DFT results

LDA run on cesium calcium cadmium iodide Cs2CaCdI6 (P-3m1, no. 164), (10-10)-oriented surface, 14.3 Å thin film finished: electron affinity = 3.3 eV
HSE06 run on cadmium zinc selenide Cd2ZnSe3 (Cmc21, no. 36), (110)-oriented surface, 8.2 Å thin film finished: electron affinity = 3.8 eV
PBEsol run on tin platinum sulfide SnPt3S8, neutral antisite Sn on the Pt sublattice (Sn_Pt) (site 1 of 2) in a sheet, supercell of 36 atoms finished: electron affinity = 4.7 eV
HSE12s run on silver cadmium indium selenide AgCdInSe3 (Cm, no. 8), (010)-oriented surface, 4.3 Å thin film finished: electron affinity = 3.7 eV
PBEsol run on lithium hafnium chloride Li2HfCl6, Br substituting for Cl (Br_Cl) in a sheet, sublattice concentration 1/24 finished: electron affinity = 3.8 eV
HSE06 run on K2CuVS4 (Fddd), (100) surface, 6.7 Å film (remark: doubtful) finished: electron affinity = 3.8 eV
HSE06 run on ordered Cd0.8Zn0.2S (11-20) surface (R3m, no. 160), 8.1 Å thin film finished: electron affinity = 3.9 eV
r2SCAN run on BeAg2SnTe4 (I-42m), (100) surface, 6.1 Å film finished: electron affinity = 4.6 eV